Relaxed structures from a DFT study of Zn substituting for Si at the (011) twin boundary in C54 TiSi2

They can include metastable forms and reference structures, such as a clean host or a free molecule. Learned potentials proposed many of the starting structures, and made any amorphous part.

A periodic cell (63 Si, 32 Ti and 1 Zn atoms), relaxed in r2SCAN:
96
Lattice="9.5577 0 0 4.7789 8.228 8.5215 4.7789 -8.228 8.5215" pbc="T T T"
Ti 2.325 0.229 0.59
Ti 7.103 0.224 0.59
Ti 5.906 -1.841 2.723
Ti 10.687 -1.84 2.714
Si 3.519 -0.499 2.721
Si 8.296 -0.499 2.722
Si 5.908 0.941 2.724
Si 10.681 0.941 2.714
Ti 3.522 2.273 2.725
Ti 8.301 2.275 2.731
Ti 11.862 -3.878 4.789
Si 11.877 -1.11 4.843
Ti 7.107 -3.882 4.852
Si 4.696 -2.575 4.862
Si 9.503 -2.556 4.855
Si 7.101 -1.118 4.855
Ti 4.713 0.222 4.856
Ti 9.492 0.228 4.851
Si 7.103 1.554 4.853
Si 11.881 1.56 4.85
Si 4.715 3.002 4.851
Si 9.496 3.004 4.857
Ti 7.104 4.338 4.857
Ti 11.889 4.343 4.858
Ti 5.945 -5.971 6.975
Ti 10.657 -5.971 6.982
Si 8.303 -4.611 6.98
Zn 13.082 -4.589 6.981
Si 5.856 -3.208 6.984
Si 10.744 -3.207 6.978
Ti 8.301 -1.844 6.979
Ti 13.08 -1.775 6.98
Si 5.915 -0.499 6.984
Si 10.69 -0.499 6.977
Si 8.3 0.943 6.98
Si 13.079 0.966 6.981
Ti 5.912 2.279 6.978
Ti 10.69 2.279 6.981
Si 8.302 3.616 6.98
Si 13.081 3.615 6.98
Si 5.909 5.058 6.98
Si 10.691 5.058 6.982
Ti 8.301 6.39 6.979
Ti 13.079 6.391 6.979
Si 9.495 -6.665 9.12
Si 14.256 -6.628 9.094
Si 7.106 -5.221 9.118
Si 11.888 -5.226 9.123
Ti 9.496 -3.881 9.112
Si 7.101 -2.555 9.105
Si 11.909 -2.576 9.099
Si 9.499 -1.117 9.106
Si 14.28 -1.109 9.118
Ti 7.11 0.229 9.112
Ti 11.889 0.222 9.107
Si 9.501 1.553 9.107
Si 14.281 1.559 9.109
Si 7.104 3.005 9.104
Si 11.884 3.002 9.11
Ti 9.498 4.338 9.106
Ti 14.271 4.342 9.106
Si 7.105 5.675 9.105
Si 11.884 5.671 9.111
Si 9.494 7.113 9.109
Si 14.268 7.12 9.11
Ti 14.298 -3.876 9.176
Si 10.697 -4.618 11.238
Si 8.301 -3.168 11.244
Ti 10.695 -1.84 11.236
Ti 15.473 -1.842 11.245
Si 8.308 -0.5 11.238
Si 13.085 -0.498 11.24
Si 10.692 0.941 11.237
Si 15.477 0.941 11.248
Ti 8.3 2.274 11.227
Ti 13.081 2.274 11.233
Si 10.686 3.608 11.244
Si 15.462 3.61 11.221
Si 8.303 5.054 11.222
Si 13.078 5.061 11.239
Si 15.48 -4.617 11.261
Si 13.075 -3.173 11.261
Si 9.499 -2.558 13.37
Si 14.277 -2.554 13.377
Si 11.884 -1.116 13.374
Si 16.668 -1.108 13.372
Ti 9.499 0.223 13.373
Ti 14.278 0.23 13.374
Si 11.887 1.563 13.361
Si 16.685 1.599 13.387
Si 9.489 3.001 13.359
Si 14.272 3.008 13.364
Si 10.687 -0.502 15.504
Si 15.475 -0.502 15.499
Si 13.078 0.936 15.502
Si 17.858 0.949 15.502

A slab (127 Si, 64 Ti and 1 Zn atoms), relaxed in r2SCAN with the first 40 atoms held:
192
Lattice="9.5577 5.9227 0 -9.5577 5.9227 0 0 0 36.36" pbc="T T F"
Si 0.636 0.672 14.702
Si -5.349 3.63 14.705
Si -0.57 3.63 14.705
Si 4.209 3.63 14.705
Si -4.143 6.595 14.702
Si 0.636 6.595 14.702
Si 5.415 6.595 14.702
Si -0.57 9.553 14.705
Si -2.964 2.669 15.547
Si 1.815 2.669 15.547
Si -6.527 5.633 15.548
Si -1.748 5.633 15.548
Si 3.031 5.633 15.548
Si 7.81 5.633 15.548
Si -2.964 8.592 15.547
Si 1.815 8.592 15.547
Ti -0.604 1.732 16.701
Ti -4.108 4.691 16.7
Ti 0.671 4.692 16.7
Ti 5.45 4.691 16.7
Ti -5.383 7.656 16.701
Ti -0.604 7.655 16.701
Ti 4.175 7.655 16.701
Ti 0.671 10.614 16.7
Si -2.963 2.673 17.856
Si 1.816 2.673 17.856
Si -6.526 5.635 17.856
Si -1.747 5.635 17.856
Si 3.032 5.635 17.856
Si 7.811 5.635 17.856
Si -2.963 8.596 17.856
Si 1.816 8.596 17.856
Si 0.637 0.671 18.694
Si -5.348 3.632 18.695
Si -0.569 3.632 18.695
Si 4.21 3.632 18.695
Si -4.142 6.594 18.694
Si 0.637 6.594 18.694
Si 5.416 6.594 18.694
Si -0.569 9.555 18.695
Zn -1.279 9.161 5.974
Si -4.931 3.063 6.536
Si 4.62 3.073 6.499
Si 0.605 1.804 6.644
Si -0.704 3.783 6.593
Si -0.476 11.344 6.788
Si -5.397 5.341 6.925
Si 4.08 5.32 6.883
Si 0.639 8.005 6.949
Ti 1.812 4.191 7.706
Ti 6.576 4.362 7.74
Ti -6.596 7.366 7.749
Ti 1.822 10.232 7.711
Ti -1.741 1.479 7.802
Ti -3.005 4.303 7.827
Ti -1.694 7.24 7.824
Ti 3.009 7.343 7.769
Si 0.662 0.456 8.737
Si 0.724 6.349 8.701
Si -4.124 6.361 8.743
Si 5.436 6.375 8.715
Si -0.562 9.353 8.681
Si -5.364 3.405 8.83
Si 4.222 3.388 8.803
Si -0.598 3.442 8.9
Si -6.525 5.38 9.711
Si 3.06 5.359 9.689
Si 7.807 5.381 9.729
Si 1.82 8.34 9.75
Si -2.965 8.364 9.686
Si -2.998 2.439 9.757
Si 1.829 2.42 9.782
Si -1.763 5.379 9.77
Ti -0.568 1.492 10.707
Ti -4.15 4.482 10.737
Ti 0.66 4.47 10.739
Ti 5.424 4.47 10.709
Ti -5.344 7.401 10.716
Ti -0.563 7.421 10.687
Ti 4.213 7.397 10.714
Ti 0.631 10.37 10.709
Si -1.764 3.516 11.699
Si 3.036 3.529 11.694
Si -7.734 6.479 11.683
Si -2.956 6.515 11.677
Si 1.841 6.496 11.676
Si 6.609 6.5 11.67
Si -1.763 9.453 11.666
Si 3.025 9.454 11.69
Si 0.626 2.505 12.725
Si -5.342 5.481 12.729
Si -0.557 5.486 12.719
Si 4.23 5.481 12.72
Si -4.16 8.45 12.72
Si 0.623 8.434 12.715
Si 5.401 8.44 12.725
Si -0.556 11.394 12.716
Ti -1.747 1.587 13.672
Ti -2.967 4.556 13.674
Ti 1.812 4.553 13.668
Ti 6.595 4.553 13.672
Ti -6.527 7.517 13.673
Ti -1.747 7.516 13.667
Ti 3.034 7.517 13.672
Ti 1.81 10.47 13.674
Ti -1.746 1.597 19.732
Ti -2.966 4.556 19.73
Ti 1.813 4.557 19.727
Ti 6.592 4.556 19.728
Ti -6.524 7.518 19.73
Ti -1.744 7.517 19.729
Ti 3.034 7.519 19.728
Ti 1.812 10.478 19.727
Si 0.625 2.532 20.684
Si -5.337 5.488 20.679
Si -0.553 5.488 20.681
Si 4.224 5.491 20.683
Si 0.623 8.448 20.683
Si 5.4 8.45 20.681
Si -4.155 8.451 20.681
Si -0.555 11.412 20.682
Si -1.757 3.547 21.73
Si 3.024 3.544 21.723
Si -7.74 6.496 21.721
Si -2.955 6.496 21.722
Si 1.825 6.501 21.725
Si 6.601 6.506 21.729
Si -1.755 9.46 21.726
Si 3.022 9.46 21.725
Ti -0.567 1.498 22.671
Ti -4.153 4.457 22.671
Ti 0.623 4.468 22.687
Ti 5.411 4.466 22.68
Ti -5.345 7.418 22.671
Ti -0.562 7.417 22.684
Ti 4.218 7.418 22.684
Ti 0.628 10.374 22.678
Si -2.957 2.423 23.637
Si 1.813 2.428 23.628
Si -6.534 5.377 23.634
Si 3.023 5.38 23.638
Si 7.805 5.376 23.635
Si -2.953 8.342 23.639
Si 1.825 8.335 23.638
Si -1.77 5.387 23.651
Si 0.618 0.449 24.658
Si -5.333 3.424 24.677
Si -0.577 3.432 24.664
Si 4.239 3.428 24.671
Si -4.142 6.374 24.651
Si 0.621 6.386 24.694
Si 5.414 6.379 24.678
Si -0.553 9.344 24.686
Ti -1.765 1.421 25.644
Ti 6.615 4.331 25.644
Ti -6.523 7.338 25.597
Ti -1.741 7.313 25.645
Ti 3.038 7.324 25.634
Ti 1.822 10.283 25.648
Ti -2.943 4.378 25.703
Ti 1.824 4.356 25.655
Si 0.601 2.301 26.555
Si -5.35 5.319 26.589
Si 4.221 5.297 26.648
Si -4.124 8.216 26.582
Si 0.659 8.245 26.645
Si -0.602 11.21 26.611
Si 5.423 8.26 26.673
Si -0.568 5.32 26.761
Si 1.847 6.244 27.538
Si 6.556 6.243 27.52
Si -7.753 6.312 27.466
Si 3.123 3.312 27.556
Si -1.727 9.201 27.643
Si 3.053 9.25 27.644
Si -1.709 3.336 27.692
Si -2.959 6.332 27.657
Ti -0.665 1.234 28.537
Ti 0.828 4.088 28.528
Ti 5.458 4.152 28.534
Ti -4.226 4.342 28.592
Ti -5.381 7.221 28.57
Ti 4.19 7.18 28.64
Ti 0.666 10.266 28.571
Ti -0.466 7.224 28.693
Si -3.085 2.33 29.484
Si -2.827 7.958 29.493
Si -6.535 4.922 29.608
Si 1.877 8.332 29.568
Si -7.935 6.805 29.748
Si 6.796 5.997 29.848
Si 1.845 6.05 29.878

A slab (128 Si and 64 Ti atoms), relaxed in r2SCAN with the first 40 atoms held:
192
Lattice="9.5577 5.9227 0 -9.5577 5.9227 0 0 0 36.36" pbc="T T F"
Si 0.636 0.672 14.702
Si -5.349 3.63 14.705
Si -0.57 3.63 14.705
Si 4.209 3.63 14.705
Si -4.143 6.595 14.702
Si 0.636 6.595 14.702
Si 5.415 6.595 14.702
Si -0.57 9.553 14.705
Si -2.964 2.669 15.547
Si 1.815 2.669 15.547
Si -6.527 5.633 15.548
Si -1.748 5.633 15.548
Si 3.031 5.633 15.548
Si 7.81 5.633 15.548
Si -2.964 8.592 15.547
Si 1.815 8.592 15.547
Ti -0.604 1.732 16.701
Ti -4.108 4.691 16.7
Ti 0.671 4.692 16.7
Ti 5.45 4.691 16.7
Ti -5.383 7.656 16.701
Ti -0.604 7.655 16.701
Ti 4.175 7.655 16.701
Ti 0.671 10.614 16.7
Si -2.963 2.673 17.856
Si 1.816 2.673 17.856
Si -6.526 5.635 17.856
Si -1.747 5.635 17.856
Si 3.032 5.635 17.856
Si 7.811 5.635 17.856
Si -2.963 8.596 17.856
Si 1.816 8.596 17.856
Si 0.637 0.671 18.694
Si -5.348 3.632 18.695
Si -0.569 3.632 18.695
Si 4.21 3.632 18.695
Si -4.142 6.594 18.694
Si 0.637 6.594 18.694
Si 5.416 6.594 18.694
Si -0.569 9.555 18.695
Si -0.835 9.268 6.422
Si 4.58 3.073 6.492
Si -0.717 3.961 6.614
Si 4.755 8.888 6.567
Si 0.604 2.015 6.721
Si -0.418 11.565 6.714
Si 0.82 7.76 6.818
Si -5.451 5.249 6.932
Si 4.16 5.331 6.878
Ti 1.844 4.278 7.701
Ti 6.617 4.326 7.707
Ti -6.608 7.356 7.728
Ti 1.717 10.202 7.679
Ti -1.761 1.552 7.765
Ti -3.006 4.318 7.847
Ti -1.64 7.173 7.838
Ti 3.053 7.306 7.798
Si 0.646 0.467 8.731
Si -4.138 6.369 8.699
Si 5.462 6.36 8.714
Si -5.381 3.412 8.813
Si 4.223 3.383 8.796
Si 0.706 6.335 8.774
Si -0.627 9.323 8.82
Si -0.561 3.451 8.896
Si 3.074 5.347 9.716
Si -6.545 5.383 9.678
Si 7.799 5.407 9.707
Si 1.822 8.335 9.746
Si -2.984 8.351 9.662
Si -2.99 2.445 9.771
Si 1.829 2.436 9.757
Si -1.757 5.366 9.806
Ti -0.568 1.503 10.716
Ti -4.155 4.489 10.726
Ti 5.424 4.462 10.714
Ti -5.346 7.397 10.697
Ti -0.566 7.419 10.699
Ti 4.218 7.399 10.706
Ti 0.637 10.378 10.696
Ti 0.662 4.458 10.769
Si -1.766 3.518 11.708
Si 3.04 3.526 11.693
Si -7.734 6.488 11.676
Si -2.964 6.51 11.685
Si 1.845 6.491 11.682
Si 6.606 6.502 11.667
Si -1.77 9.457 11.658
Si 3.025 9.455 11.686
Si 0.628 2.503 12.732
Si -5.343 5.481 12.723
Si -0.563 5.485 12.729
Si 4.228 5.477 12.721
Si -4.163 8.448 12.717
Si 0.627 8.438 12.714
Si 5.397 8.441 12.724
Si -0.552 11.391 12.715
Ti -1.746 1.583 13.671
Ti -2.971 4.555 13.679
Ti 1.812 4.552 13.669
Ti 6.595 4.553 13.67
Ti -6.526 7.515 13.673
Ti -1.749 7.521 13.664
Ti 3.034 7.517 13.675
Ti 1.812 10.472 13.671
Ti -1.745 1.597 19.731
Ti -2.966 4.556 19.73
Ti 1.813 4.557 19.726
Ti 6.592 4.556 19.727
Ti -6.524 7.518 19.73
Ti -1.744 7.518 19.729
Ti 3.034 7.518 19.728
Ti 1.812 10.478 19.727
Si 0.625 2.531 20.683
Si -5.337 5.488 20.679
Si -0.553 5.488 20.681
Si 4.224 5.49 20.683
Si 0.623 8.448 20.683
Si 5.4 8.45 20.681
Si -4.155 8.45 20.681
Si -0.555 11.411 20.681
Si -1.757 3.546 21.729
Si 3.024 3.544 21.723
Si -7.74 6.496 21.721
Si -2.955 6.496 21.722
Si 1.825 6.501 21.725
Si 6.601 6.506 21.729
Si -1.755 9.46 21.726
Si 3.023 9.46 21.724
Ti -0.566 1.498 22.671
Ti -4.152 4.457 22.671
Ti 0.623 4.467 22.687
Ti 5.411 4.466 22.68
Ti -5.344 7.417 22.671
Ti -0.562 7.416 22.684
Ti 4.218 7.418 22.684
Ti 0.629 10.374 22.678
Si -2.957 2.423 23.637
Si 1.813 2.427 23.628
Si -6.533 5.377 23.634
Si 3.023 5.38 23.637
Si 7.805 5.376 23.634
Si -2.952 8.342 23.639
Si 1.825 8.335 23.638
Si -1.769 5.387 23.651
Si 0.618 0.45 24.657
Si -5.332 3.424 24.676
Si -0.577 3.432 24.663
Si 4.239 3.427 24.671
Si -4.141 6.374 24.65
Si 0.621 6.386 24.694
Si 5.414 6.378 24.677
Si -0.553 9.344 24.685
Ti -1.764 1.421 25.643
Ti 6.616 4.331 25.643
Ti -6.523 7.337 25.597
Ti -1.741 7.313 25.645
Ti 3.039 7.323 25.633
Ti 1.823 10.283 25.647
Ti -2.943 4.378 25.703
Ti 1.825 4.356 25.655
Si 0.602 2.3 26.556
Si -5.348 5.318 26.588
Si 4.222 5.297 26.647
Si -4.123 8.215 26.583
Si 0.66 8.245 26.643
Si -0.602 11.211 26.611
Si 5.424 8.259 26.672
Si -0.569 5.32 26.762
Si 1.848 6.243 27.538
Si 6.557 6.243 27.519
Si -7.752 6.312 27.466
Si 3.123 3.312 27.556
Si -1.726 9.202 27.642
Si 3.054 9.25 27.642
Si -1.709 3.335 27.69
Si -2.958 6.333 27.659
Ti -0.664 1.233 28.536
Ti 0.829 4.088 28.528
Ti 5.457 4.153 28.535
Ti -4.225 4.341 28.592
Ti -5.382 7.22 28.571
Ti 4.192 7.181 28.639
Ti 0.667 10.266 28.57
Ti -0.465 7.225 28.693
Si -3.083 2.33 29.484
Si -2.823 7.965 29.493
Si -6.533 4.916 29.609
Si 1.88 8.332 29.566
Si -7.934 6.8 29.749
Si 6.798 5.996 29.846
Si 1.85 6.049 29.878
